cubic MoCr₂ (Fd3̄m), (100) slab, spin-restricted by r²SCAN+rVV10 -> E_surf 3.68 J m-2
CsHgBr3 (P3121), (01-11) surface by r²SCAN+rVV10 -> E_surf 0.22 J m-2
orthorhombic Sr₆Fe(CN₂)₂N₃ (P2₁2₁2), (100) slab by r²SCAN (remark: perhaps lowered by a distortion) -> E_surf 0.80 J m-2
Ca3ZnO4 (R-3c), (0001) surface by r²SCAN (remark: may be polar) -> E_surf 1.00 J m-2
tetragonal AgMg₂GaTe₄ (I4̄2m), (110) slab by r²SCAN+rVV10 -> E_surf 0.43 J m-2
tetragonal Fe₆AlGe (P4/mmm), (111) slab by r²SCAN -> E_surf 2.07 J m-2
rhombohedral Cu₅Ge (R32), (011̄2) slab by GGA-PBEsol -> E_surf 1.55 J m-2
orthorhombic NdSb₂ (Cmce), (201) slab by r²SCAN+rVV10 -> E_surf 0.85 J m-2
HgCd4Te5 (I-4), (210) surface by r²SCAN+rVV10 -> E_surf 0.35 J m-2
kappa-phase Hf₉W₄Co, (0001) slab, spin-restricted by r²SCAN -> E_surf 2.42 J m-2
tetragonal AgCuHgSnTe₄ (I4̄), (312) slab by r²SCAN -> E_surf 0.34 J m-2
monoclinic V₅C₂ (C2/m), (131) slab by r²SCAN -> E_surf 2.98 J m-2